Compound & Symmetry & System & Theory & Remark & Result \\
\hline
GeSi$_3$Ti$_2$V$_2$ & Pmm2 & -1.5% uniaxial strain along [001] & PET-MAD-S 1.6 (machine-learned potential) & - & volume 14.2 Å³/atom \\
vanadium disulfide & Pa$\bar{3}$ & +2% biaxial strain in the (001) plane & DFT-PBEsol & - & volume 16.4 Å³/atom \\
Ge$_3$Si & P$\bar{4}$m2 & -3% biaxial strain in the (100) plane, other dimensions held & DFT (LDA) & without LO-TO splitting & highest zone-center phonon frequency 429 cm-1 \\
manganese telluride & Fm$\bar{3}$m & +1.5% biaxial strain in the (111) plane, other dimensions held & DFT-PBE & not the ground state & net magnetic moment 2.17 μB/atom \\